Calculated properties

- wurtzite gallium nitride, substitutional iron on the gallium site neighboring substitutional sulfur on the nitrogen site, charge 0, spin 2, about Cs symmetry, nucleus: Ga with 4 N at 1.92 to 1.97 Å, 2.88 Å from the atom with the most spin, mean of 2 alike: HSE06 (remark: the isotropic part lacks core polarization) ⁶⁹Ga A-tensor eigenvalue of least magnitude 2.80 MHz, middle principal value of A(⁶⁹Ga) by magnitude 3.73 MHz, ⁶⁹Ga A-tensor eigenvalue of largest magnitude 5.28 MHz
- β-gallium oxide (space group C2/m, #12), substitutional beryllium on the gallium site neighboring substitutional germanium on the gallium site, charge +1, spin 1/2, on the Ga site with 4 O at a mean 1.84 Å and the Ga site with 4 O at a mean 1.84 Å, about C1 symmetry, nucleus: Ga with 6 O at 1.91 to 2.12 Å, 2.12 Å from the atom with the most spin: HSE06 (remark: the isotropic part lacks core polarization) ⁶⁹Ga A-tensor eigenvalue of least magnitude -42.5 MHz, middle principal value of A(⁶⁹Ga) by magnitude -42.9 MHz, ⁶⁹Ga A-tensor eigenvalue of largest magnitude -44.8 MHz